Computed values

We ran r2SCAN on the (10-10) rhombohedral scandium bismuth selenide Sc2BiSe surface (R-3m) (5.7 Å thin film) and found that its surface energy is 1.00 J/m².
We ran LDA on Al substituting for Si (next to 4 Mo, 1 Si and 4 Ti) in monoclinic titanium molybdenum silicide Ti2Mo3Si4 (P21/c) (substituted fraction x = 1/16) (remark: doubtful: it includes the strain energy of another functional's geometry) and found that its substitution energy is 0.67 eV.
We ran PBEsol on orthorhombic Ir-Sn-Pb compound IrSn3Pb (Aem2) and found that its theoretical band gap is 0.00 eV.
When orthorhombic Cu-Zn-Al compound Cu4ZnAl3 (Pmma) is calculated with HSE06, the density of states within about 0.4 eV of the Fermi level is 0.161 states/eV per atom.
When a 2D form of NbMoS2Se2 is calculated with HSEsol (remark: doubtful), the work function is 5.84 eV.
We ran HSE06 on tetragonal calcium silver bismuth antimonide Ca2Ag8BiSb (P-4m2) and found that its density of states within about 0.4 eV of the Fermi level is 0.317 states/eV per atom and its energy of mixing from CaAg4Bi and CaAg4Sb in the F-43m structure is -1.308 meV/atom.
We ran PBEsol on Te substituting for Se in tetragonal silver titanium selenide Ag4TiSe4 (I-4) (substituted fraction x = 1/20) and found that its lattice constant a is 6.090 Å, its lattice constant c is 11.66 Å, its mean distance from the doped site to its 5 nearest neighbours is 2.709 Å and its change in volume per atom is 0.804 %.
We ran PBEsol on Ag substituting for Pd (site 1 of 5) in tetragonal Mg-V-Pd compound MgVPd14 (P4/mmm) (substituted fraction x = 1/28) and found that its substitution energy is 0.09 eV.
We ran r2SCAN on tetragonal Ti-Fe-Co-Zn compound Ti6Fe3CoZn2 (I4mm) (remark: doubtful: the cell and its end members may not have kept one structure) and found that its energy of mixing from Ti3Fe2Zn and Ti3Co2Zn in the P4/mmm structure is -48.04 meV/atom.
We ran HSE06 on monoclinic Cs2Mg2KTlTe4 (Cm) and found that its theoretical band gap is 2.34 eV.
When the (11-20) rhombohedral copper chromium sulfide CuCrS2 surface (R3m) (3.5 Å thin film) is calculated with WC, the largest spin moment on one atom is 2.908 μB.
When a thin film exposing the (100) face of potassium manganese fluoride KMnF3 (roughly 9 Å in thickness, outermost F sites occupied by Cl) is calculated with PBEsol, the net magnetic moment is 1.00 μB per atom.
When monoclinic Zr3O2Se3Te (Cm) is calculated with r2SCAN+D3(BJ), the volume is 24.3 Å³ per atom.
We ran rSCAN on the (001) tetragonal aluminum phosphide AlP surface (P42/mnm) (7.8 Å thin film) (remark: doubtful: it includes the strain energy of another functional's geometry) and found that its surface energy is 0.94 J/m².
When trigonal Ti-Ta-Mo compound Ti6Ta2Mo (P-3) is calculated with HSE06, the density of states within about 0.4 eV of the Fermi level is 0.614 states/eV per atom.
We ran r2SCAN on a neutral Ca vacancy in Ca2TiPt3Si4 (P-4m2) (30-atom cell, from the pure elements) and found that its formation energy is 3.95 eV.
We ran r2SCAN on tetragonal lanthanum yttrium silver oxide LaY3Ag4O4 (I4mm) and found that its volume is 19.1 Å³ per atom.
When a neutral Ba vacancy (next to 4 Se and 2 Te) in Ba2SeTe (P4/mmm) (32-atom cell) is calculated with LDA (remark: doubtful: the moment doesn't fit the electron count, so bands are partly filled on this k-mesh), the net spin moment of the cell is 1.764 μB and the largest spin moment on one atom is 0.252 μB.
When LaPdSn (Pnma) is calculated with PBEsol, the formation energy is -0.94 eV per atom.
We ran r2SCAN+rVV10 on orthorhombic copper silver molybdenum telluride Cu3AgMo2Te8 (F222) (remark: doubtful: the gap is so narrow that the bands may be inverted) and found that its mean electron effective mass is 1.41 electron masses.
When Ge substituting for Pb in rhombohedral Sr-Hg-Pb compound Sr4HgPb2 (R-3m) (substituted fraction x = 1/8) is calculated with HSE06 (remark: doubtful: it includes the strain energy of another functional's geometry), the substitution energy is 0.29 eV.
We ran PBEsol on tetragonal Nb-In compound NbIn (I4/mmm) and found that its density of states within about 0.4 eV of the Fermi level is 0.627 states/eV per atom.
When monoclinic ordered In0.5Al0.5P0.5As0.5 (Cm) is calculated with PET-OMAD-S (machine-learned potential), the formation energy is -0.34 eV per atom.
We ran TM on the (010) orthorhombic Hf-Ga compound HfGa2 surface (Cmmm) (12.7 Å thin film) and found that its work function is 3.99 eV.
When the (110) tetragonal W-Pt-Cu compound WPt3Cu2 surface (P4/mmm) (5.9 Å thin film) is calculated with PET-OMAD-S (machine-learned potential), the surface energy is 2.42 J/m².
When Mo substituting for Co in orthorhombic cobalt nickel silicide CoNiSi (Pnma) (x_Mo = 12.5%) is calculated with r2SCAN+rVV10, the density of states within about 0.4 eV of the Fermi level is 0.803 states/eV per atom.
We ran HSE06 on the (110) cubic Mg-La-Ag-In compound MgLaAgIn surface (F-43m) (7.7 Å thin film) and found that its theoretical band gap is 0.00 eV.
When the (11-20) trigonal Co-Pd compound Co5Pd surface (P-3m1) (7.6 Å thin film) is calculated with HSE06 (remark: doubtful: the cells may be in different spin or electronic states, so their differences needn't come from the stated change), the density of states within about 0.2 eV of the Fermi level is 0.190 states/eV per atom, the spin polarisation near the Fermi level is 19.19 % and the largest spin moment on one atom is 2.311 μB.
We ran r2SCAN on the (010) orthorhombic ordered Ta0.6Nb0.4C surface (Immm) (8.9 Å thin film) and found that its density of states within about 0.2 eV of the Fermi level is 0.290 states/eV per atom.
When a neutral N vacancy (next to 3 Hf and 3 Zr) in HfZr3Sn2N2 (P3m1) (32-atom cell) is calculated with HSE06, the density of states within about 0.4 eV of the Fermi level is 0.397 states/eV per atom.
We ran PBEsol on Sb substituting for Te in orthorhombic ordered Cd0.75Hg0.25Se0.5Te0.5 (Amm2) (substituted fraction x = 1/8) and found that its substitution energy is 1.38 eV.
When the (010) monoclinic magnesium tungsten oxide Mg3WO6 surface (P21/c) (10.6 Å thin film) is calculated with rev-vdW-DF2 (remark: doubtful: it includes the strain energy of another functional's geometry), the surface energy is 1.36 J/m².